rhombohedral Ag₂PbMgCl₆ (R3, No. 146)
functional: r2SCAN+rVV10
Vzz(Pb): 3.01 ×10²¹ V/m²
electric field gradient asymmetry η at the lead nucleus: 0.00
Vzz(Mg): 0.016 ×10²¹ V/m²
electric field gradient asymmetry η at the magnesium nucleus: 0.00
modulus of the magnesium nuclear quadrupole coupling e²Qq/h: 0.075 MHz
frequency of the uppermost Mg NQR line: 0.022 MHz